{"compound": "Mg2ZnN2", "space_group": "I4/mmm", "method": "AFQMC on cohesion (with the RPA's size correction)", "AFQMC atomization energy per atom [eV per atom]": 3.40, "relative correlation contribution to the cohesive energy [%]": 53}
{"compound": "LiBeSb", "space_group": "P63mc", "method": "AFQMC on cohesion (with the RPA's size correction)", "AFQMC atomization energy per atom [eV per atom]": 3.04, "relative correlation contribution to the cohesive energy [%]": 44}
{"compound": "BeCN2", "space_group": "P21/c", "method": "AFQMC on cohesion (with the RPA's size correction)", "AFQMC atomization energy per atom [eV per atom]": 5.76, "relative correlation contribution to the cohesive energy [%]": 36}
{"compound": "BBeCN3", "space_group": "P2_1/m, #11", "method": "AFQMC on cohesion (with the RPA's size correction)", "AFQMC atomization energy per atom [eV per atom]": 6.12, "relative correlation contribution to the cohesive energy [%]": 32}
{"compound": "Br6NaSb", "space_group": "R-3, #148", "method": "AFQMC on cohesion (with the RPA's size correction)", "AFQMC atomization energy per atom [eV per atom]": 2.32, "relative correlation contribution to the cohesive energy [%]": 54}
{"compound": "BeLiP", "space_group": "P4/nmm, #129", "method": "AFQMC on cohesion (with the RPA's size correction)", "AFQMC atomization energy per atom [eV per atom]": 3.57, "relative correlation contribution to the cohesive energy [%]": 37}
{"compound": "BMgNaO3", "space_group": "C2/c, #15", "method": "AFQMC on cohesion (with the RPA's size correction)", "AFQMC atomization energy per atom [eV per atom]": 5.49, "relative correlation contribution to the cohesive energy [%]": 29}
{"compound": "phospham", "space_group": "P2_12_12_1, #19", "method": "AFQMC on cohesion (with the RPA's size correction)", "AFQMC atomization energy per atom [eV per atom]": 4.32, "relative correlation contribution to the cohesive energy [%]": 46}
{"compound": "LiAlO2", "space_group": "P41212", "method": "AFQMC on cohesion (with the RPA's size correction)", "AFQMC atomization energy per atom [eV per atom]": 5.69, "relative correlation contribution to the cohesive energy [%]": 28}
{"compound": "CaGaO2Cl", "space_group": "C2/m", "method": "AFQMC on cohesion (with the RPA's size correction)", "AFQMC atomization energy per atom [eV per atom]": 4.89, "relative correlation contribution to the cohesive energy [%]": 32}
{"compound": "Li2S2Zn", "space_group": "P3m1, #156", "method": "AFQMC on cohesion (with the RPA's size correction)", "AFQMC atomization energy per atom [eV per atom]": 3.43, "relative correlation contribution to the cohesive energy [%]": 33}
{"compound": "AsCaLi", "space_group": "Pnma, #62", "method": "AFQMC on cohesion (with the RPA's size correction)", "AFQMC atomization energy per atom [eV per atom]": 3.31, "relative correlation contribution to the cohesive energy [%]": 38}
{"compound": "Mg2N2Sr", "space_group": "P-3m1, #164", "method": "AFQMC on cohesion (with the RPA's size correction)", "AFQMC atomization energy per atom [eV per atom]": 3.78, "relative correlation contribution to the cohesive energy [%]": 48}
{"compound": "N2SrZn2", "space_group": "P-3m1, #164", "method": "AFQMC on cohesion (with the RPA's size correction)", "AFQMC atomization energy per atom [eV per atom]": 3.26, "relative correlation contribution to the cohesive energy [%]": 60}
{"compound": "thallium(I) borohydride", "space_group": "F-43m, #216", "method": "AFQMC on cohesion (with the RPA's size correction)", "AFQMC atomization energy per atom [eV per atom]": 3.03, "relative correlation contribution to the cohesive energy [%]": 27}
{"compound": "aluminum phosphate", "space_group": "I-4, #82", "method": "AFQMC on cohesion (with the RPA's size correction)", "AFQMC atomization energy per atom [eV per atom]": 5.90, "relative correlation contribution to the cohesive energy [%]": 32}
{"compound": "CdO6Sb2", "space_group": "P-31m, #162", "method": "AFQMC on cohesion (with the RPA's size correction)", "AFQMC atomization energy per atom [eV per atom]": 4.09, "relative correlation contribution to the cohesive energy [%]": 53}
{"compound": "AlC2GaNa2", "space_group": "P-4m2, #115", "method": "AFQMC on cohesion (with the RPA's size correction)", "AFQMC atomization energy per atom [eV per atom]": 3.68, "relative correlation contribution to the cohesive energy [%]": 43}
{"compound": "rock-salt silver chloride", "space_group": "Fm-3m, #225", "method": "AFQMC on cohesion (with the RPA's size correction)", "AFQMC atomization energy per atom [eV per atom]": 2.79, "relative correlation contribution to the cohesive energy [%]": 40, "experimental value": "cohesive energy = 533.3 kJ/mol (enthalpy of atomisation at 298.15 K)"}